Simulation summary

At the r2SCAN + T-matrix and Boltzmann transport level, a Sn substitutional on Al in wurtzite AlN (direction-averaged, defect charge -1, carrier-phonon scattering not included) (remark: this method missed its lab check on dopants that give free carriers; the defect's scattering is probably a little low) shows a κph (T = 300 K, n_def = 1 × 10¹⁷ cm⁻³) of 341 W m-1 K-1, a lattice component of the thermal conductivity at 300 K with 1 × 10¹⁸ defects per cm³ of 319 W m-1 K-1, a κph (T = 300 K, n_def = 1 × 10¹⁹ cm⁻³) of 236 W m-1 K-1 and a phononic thermal conductivity at 300 K with 1 × 10²⁰ defects per cubic centimeter of 94.8 W m-1 K-1.

At the PBEsol (partly with r2SCAN force constants) + T-matrix and Boltzmann transport level, Se on N's site in β-Si3N4 (P63/m) (2c (on the threefold axis) N site, charge +1, no free-carrier scattering, averaged over directions) (remark: the same calculation in r2SCAN missed its lab check on dopants that give free carriers; the defect's scattering is probably a little low; this method makes the pure crystal's conductivity far too high) shows a κph (T = 300 K, n_def = 1 × 10¹⁷ cm⁻³) of 162 W m-1 K-1, a lattice component of the thermal conductivity at 300 K with 1 × 10¹⁸ defects per cm³ of 158 W m-1 K-1, a κph (T = 300 K, n_def = 1 × 10¹⁹ cm⁻³) of 133 W m-1 K-1, a phononic thermal conductivity at 300 K with 1 × 10²⁰ defects per cubic centimeter of 71.7 W m-1 K-1 and a lattice part of the thermal conductivity at 300 K with 1 × 10²¹ defects per cm³ of 25.0 W m-1 K-1.

At the HSE06 (partly with r2SCAN force constants) + T-matrix and Boltzmann transport level, a Na substitutional on Ga in β-Ga2O3 (direction-averaged, octahedral Ga position, defect charge -2, N_defect = 1 x 10^20 cm^-3, carrier scattering of phonons omitted) (remark: the same calculation in r2SCAN missed its lab check on dopants that give free carriers) shows a LTC at 300 K with the defect modelled solely by its mass difference ΔM of 15.8 W m-1 K-1.

At the HSE06 (partly with r2SCAN force constants) + T-matrix and Boltzmann transport level, an Y substitutional on In in zinc-blende InAs (No. 216) (charge state 0, 1×10²⁰ defects per cm³) (remark: the same calculation in r2SCAN missed its lab check) shows a LTC at 300 K with the defect modelled solely by its mass difference ΔM of 26.2 W m-1 K-1 and a phonon thermal conductivity at 300 K with defect-induced force-constant changes but no mass difference of 15.0 W m-1 K-1.

According to r2SCAN + T-matrix and Boltzmann transport, Ge on P's site in zinc-blende GaP (F-43m) (charge -1, no free-carrier scattering, 1e20 defects/cm³) (remark: this method missed its lab check on dopants that give free carriers; the defect's scattering is probably a little low) has a phonon thermal conductivity at 300 K with defect-induced force-constant changes but no mass difference of 88.3 W m-1 K-1.

According to HSE06 (partly with r2SCAN force constants) + T-matrix and Boltzmann transport, Au on Al's site in α-Al2O3 (R-3c) (charge +2, no free-carrier scattering, 1e20 defects/cm³, averaged over directions) (remark: the same calculation in r2SCAN missed its lab check on dopants that give free carriers; the defect's scattering is probably a little low; may not be converged in the phonon mesh) has a phonon thermal conductivity at 300 K with defect-induced force-constant changes but no mass difference of 33.1 W m-1 K-1.

At the PBEsol (partly with r2SCAN force constants) + T-matrix and Boltzmann transport level, a P substitutional on O in cubic In2O3 (1E20 defects/cm3 of charge +1, P relaxes away from the ideal site, phonon scattering by carriers not included) (remark: the same calculation in r2SCAN missed its lab check on dopants that give free carriers) shows a LTC at 300 K with the defect modelled solely by its mass difference ΔM of 12.8 W m-1 K-1.

At the r2SCAN + T-matrix and Boltzmann transport level, a Zn substitutional on C in 4H-SiC (4H phase, defect on the C h site, charge state -1, 1 unpaired spin, without free-carrier scattering, orientationally averaged) (remark: this method missed its lab check on dopants that give free carriers; the defect's scattering is probably a little low; leaves out scattering by the defect's spin or reorientation; rough, as its electronic state depends on the k-points) shows a κph (T = 300 K, n_def = 1 × 10¹⁷ cm⁻³) of 422 W m-1 K-1, a lattice component of the thermal conductivity at 300 K with 1 × 10¹⁸ defects per cm³ of 384 W m-1 K-1, a κph (T = 300 K, n_def = 1 × 10¹⁹ cm⁻³) of 267 W m-1 K-1 and a phononic thermal conductivity at 300 K with 1 × 10²⁰ defects per cubic centimeter of 118 W m-1 K-1.

At the PBEsol (partly with r2SCAN force constants) + T-matrix and Boltzmann transport level, P on Ga's site in ZnInGaO4 (R3m) (ordered model, charge +2, no free-carrier scattering, 1e20 defects/cm³, averaged over directions) (remark: the same calculation in r2SCAN missed its lab check on dopants that give free carriers; the defect's scattering is probably a little low; the real, disordered material conducts heat much less well) shows a phonon thermal conductivity at 300 K with defect-induced force-constant changes but no mass difference of 20.0 W m-1 K-1.

According to PBEsol (partly with r2SCAN force constants) + T-matrix and Boltzmann transport, an Ag substitutional on Ga in cubic GaAs ([defect] = 1×10²⁰ cm⁻³, q = -2, ignoring scattering from mobile carriers) (remark: the same calculation in r2SCAN missed its lab check on dopants that give free carriers; the defect's scattering is probably a little low) has a phonon thermal conductivity at 300 K with defect-induced force-constant changes but no mass difference of 23.2 W m-1 K-1.

According to HSE06 (partly with r2SCAN force constants) + T-matrix and Boltzmann transport, a Sb substitutional on Ga in wurtzite GaN (No. 186) (+2 charge state, 1 × 10²⁰ defects per cm³, excluding scattering by free carriers, isotropic average) (remark: the same calculation in r2SCAN missed its lab check on dopants that give free carriers) has a LTC at 300 K with the defect modelled solely by its mass difference ΔM of 164 W m-1 K-1.

At the HSE06 (partly with r2SCAN force constants) + T-matrix and Boltzmann transport level, a P substitutional on B in c-BN (charge state 0, 1×10²⁰ defects per cm³) (remark: the same calculation in r2SCAN missed its lab check; from a small supercell, whose images affect the defect strongly) shows a kL (T = 300 K, boundary scattering length 20 nm) of 54.9 W m-1 K-1, a kL (T = 300 K, boundary scattering length 100 nm) of 127 W m-1 K-1 and a kL (T = 300 K, boundary scattering length 1000 nm) of 230 W m-1 K-1.

At the PBEsol (partly with r2SCAN force constants) + T-matrix and Boltzmann transport level, an interstitial Ni atom in monoclinic HfO2 (1 × 10²⁰ defects per cm³ in the +2 charge state, phonon-carrier scattering not included, axes chosen so that a < b < c) (remark: the same calculation in r2SCAN missed its lab check on dopants that give free carriers; the defect's scattering is probably a little low; the host's anharmonic force constants fit less well than usual) shows a lattice thermal conductivity κ_lat in the [100] direction at 300 K of 11.3 W m-1 K-1, a lattice thermal conductivity along the b axis at 300 K of 12.9 W m-1 K-1 and a κph (⊥ ab, T = 300 K) of 9.75 W m-1 K-1.

At the HSE06 (partly with r2SCAN force constants) + T-matrix and Boltzmann transport level, a S substitutional on As in zinc-blende AlAs (No. 216) (charge state +1, free-carrier scattering neglected) (remark: the same calculation in r2SCAN missed its lab check on dopants that give free carriers; the defect's scattering is probably a little low) shows a κph (T = 300 K, n_def = 1 × 10¹⁷ cm⁻³) of 100 W m-1 K-1, a lattice component of the thermal conductivity at 300 K with 1 × 10¹⁸ defects per cm³ of 99.0 W m-1 K-1, a κph (T = 300 K, n_def = 1 × 10¹⁹ cm⁻³) of 91.2 W m-1 K-1, a phononic thermal conductivity at 300 K with 1 × 10²⁰ defects per cubic centimeter of 61.8 W m-1 K-1 and a lattice part of the thermal conductivity at 300 K with 1 × 10²¹ defects per cm³ of 26.9 W m-1 K-1.

At the r2SCAN + T-matrix and Boltzmann transport level, a C substitutional on P in zinc-blende InP (No. 216) ([defect] = 1×10²⁰ cm⁻³, q = -1, ignoring scattering from mobile carriers) (remark: this method missed its lab check on dopants that give free carriers) shows a LTC at 300 K with the defect modelled solely by its mass difference ΔM of 60.6 W m-1 K-1.

At the HSE06 (partly with r2SCAN force constants) + T-matrix and Boltzmann transport level, a substitutional W dopant in diamond-cubic Ge (No. 227) (charge q = 0, 2S = 2, n_def = 1×10²⁰ cm⁻³) (remark: the same calculation in r2SCAN missed its lab check; leaves out scattering by the defect's spin or reorientation; from a small supercell, whose images affect the defect strongly) shows a LTC at 300 K with the defect modelled solely by its mass difference ΔM of 45.0 W m-1 K-1 and a phonon thermal conductivity at 300 K with defect-induced force-constant changes but no mass difference of 46.1 W m-1 K-1.